{"compound": "ordered Sc0.4In0.4Ga0.2N", "space_group": "Immm, no. 71", "system": "neutral Ga_Sc defect, vs. pure elements, 30 atoms/cell", "method": "SevenNet-0 (machine-learned potential)", "formation energy [eV]": 3.96}
{"compound": "MgRuGa", "system": "(110) slab, thickness ≈ 14 Å, In substituted for the outermost Ga", "method": "HISS", "work function φ [eV]": 4.35}
{"compound": "Pt2NiCuAl6", "space_group": "P3m1, no. 156", "system": "neutral v_Al defect (next to 3 Ni and 3 Pt), vs. pure elements, 30 atoms/cell", "method": "r²SCAN", "remark": "doubtful", "formation energy [eV]": 2.71}
{"compound": "SrMnSb2", "space_group": "P4/nmm, no. 129", "system": "(101) facet, 8.1 Å thick layer", "method": "DFT-LDA", "remark": "not the ground state", "net spin moment [μB/atom]": 0.57}
{"compound": "CoCu4Al5", "space_group": "C2/m, no. 12", "system": "(100) facet, 10.0 Å thick layer", "method": "r²SCAN", "work function φ [eV]": 4.13}
{"compound": "Na9Ta2VTe12", "space_group": "P3m1, no. 156", "method": "PET-MAD-S 1.6 (machine-learned potential)", "bulk modulus B [GPa]": 21}
{"compound": "NiBiSe", "space_group": "P2_13, no. 198", "system": "neutral Se_Bi defect, vs. pure elements, 24 atoms/cell", "method": "HSE", "remark": "doubtful: it includes the strain energy of another functional's geometry", "formation energy [eV]": 0.61}
{"compound": "TiNbPd14", "space_group": "Cmmm, no. 65", "method": "GGA-PBEsol", "ΔE_f [eV/atom]": -0.35}
{"compound": "Mn3Fe2Co2", "space_group": "R3m", "method": "MEAM (force field)", "elastic stiffness c44 [GPa]": 44.79, "Poisson's ratio from the Hill-averaged bulk and shear moduli": 0.355, "longitudinal wave velocity of the polycrystalline aggregate [km/s]": 5.496, "polycrystalline shear wave velocity [km/s]": 2.607, "Debye temperature from elastic constants [K]": 384.2}
{"compound": "HfSnTe4", "space_group": "P3m1, no. 156", "system": "In_Sn defect, 1 of 4 replaced", "method": "r2SCAN+rVV10", "N(E) within ~0.4 eV of E_F [states/eV per atom]": 0.307}
{"compound": "VFeNiZn3", "space_group": "I4/mmm, no. 139", "method": "r²SCAN", "remark": "doubtful", "net spin moment [μB/atom]": 0.47}
{"compound": "ordered Sn0.5Ge0.5Se0.5Te0.5", "space_group": "R3m, no. 160", "system": "neutral Te_Sn defect, calculated in a cell of 28 atoms", "method": "optB88-vdW", "remark": "doubtful: the moment doesn't fit the electron count, so bands are partly filled on this k-mesh", "calculated largest E_g near the Fermi energy [eV]": 0.220, "calculated occupied-unoccupied gap [eV]": 0.000}